| Formula | Case | Functional | Remark | Result |
|---|---|---|---|---|
| zinc blende AlN co-doped with 16.7% Mg and 16.7% Si on the cation sites | fully relaxed Al32Mg8Si8N48 supercell, one special quasi-random structure | r2SCAN+rVV10 | - | average QTAIM atomic charge of Al 2.49 e; average QTAIM atomic charge of Si 3.14 e; average QTAIM atomic charge of Mg 1.69 e; average QTAIM atomic charge of N -2.46 e |
| zinc- and titanium-codoped wurtzite Al0.75Sc0.25N, with 8.33% and 8.33% of cation sites occupied, respectively | fully relaxed Al28Sc12Ti4Zn4N48 supercell, one special quasi-random structure | r2SCAN+rVV10 | - | average QTAIM atomic charge of Al 2.49 e; average QTAIM atomic charge of Ti 2.04 e; average QTAIM atomic charge of Sc 1.89 e; average QTAIM atomic charge of Zn 1.09 e; average QTAIM atomic charge of N -2.19 e |
| rs-AlN with 50 cation% Ga | fully relaxed Al24Ga24N48 supercell, one special quasi-random structure | r2SCAN+rVV10 | - | average QTAIM atomic charge of Al 2.54 e; average QTAIM atomic charge of Ga 1.78 e; average QTAIM atomic charge of N -2.16 e |
| calcium- and vanadium-codoped wurtzite AlN, with 8.33% and 4.17% of cation sites occupied, respectively | fully relaxed Al42Ca4V2N48 supercell, one special quasi-random structure | r2SCAN+rVV10 | - | average QTAIM atomic charge of Al 2.49 e; average QTAIM atomic charge of Ca 1.43 e; average QTAIM atomic charge of V 1.99 e; average QTAIM atomic charge of N -2.39 e |
| wurtzite AlN alloyed with In at 8.33% of the cation sites | film orientation (0001), +1% biaxial strain, Al44In4N48 simulation cell, one quasi-random structure | r2SCAN+rVV10 | - | average QTAIM atomic charge of Al 2.50 e; average QTAIM atomic charge of In 1.56 e; average QTAIM atomic charge of N -2.42 e |
| monoclinic Hf0.5Zr0.5O2, space group P21/c, doped with aluminum (6.25% of cation sites) and containing 1.56% compensating oxygen vacancies | εxx = εyy = -1% referred to the polar phase's (111) plane, this phase's own lowest-energy orientation, one SQS realization, Hf15Zr15Al2O63 | r2SCAN+rVV10 | the monoclinic phase is strongly distorted | average QTAIM atomic charge of Al 2.59 e; average QTAIM atomic charge of Hf 2.73 e; average QTAIM atomic charge of Zr 2.69 e; average QTAIM atomic charge of O -1.37 e |
| AlN:Mg,Ti (8.33 and 8.33 cat%, respectively), layered hexagonal structure with the layers fixed flat | fully relaxed Al40Mg4Ti4N48 supercell, one special quasi-random structure | r2SCAN+rVV10 | - | average QTAIM atomic charge of Al 2.52 e; average QTAIM atomic charge of Mg 1.71 e; average QTAIM atomic charge of Ti 2.07 e; average QTAIM atomic charge of N -2.42 e |
| wurtzite Al0.75Sc0.25N with Lu on 8.33% of the cation sites | stress-free, one quasi-random Al32Sc12Lu4N48 cell | r2SCAN+rVV10 | - | average QTAIM atomic charge of Al 2.49 e; average QTAIM atomic charge of Lu 1.92 e; average QTAIM atomic charge of Sc 1.88 e; average QTAIM atomic charge of N -2.29 e |